Within SevenNet-0+D3(BJ) (machine-learned potential), Hf₂ZrSe₆ (P3̄m1, trigonal) (under biaxial strain of +1.6% in the (0001) plane, other dimensions fixed) is found to have a lowest optical phonon frequency at Γ (imaginary shown as negative) of 19.00 cm⁻¹.
RhAuSn2 (P-3m1) was studied in PBE, where its lowest optical phonon frequency at Γ (imaginary shown as negative) equals 75.62 cm⁻¹.
Sn₂GeSi (P4̄m2, tetragonal) (P = 4.5 GPa) was studied in GFN1-xTB (tight binding), where its lowest optical phonon frequency at Γ (imaginary shown as negative) equals -44.32 cm⁻¹.
YSeH (P6̄m2, hexagonal) (uniaxial strain ∥ [112̄0]: -2.4%) was studied in PBEsol, where its lowest optical phonon frequency at Γ (imaginary shown as negative) equals 191.5 cm⁻¹.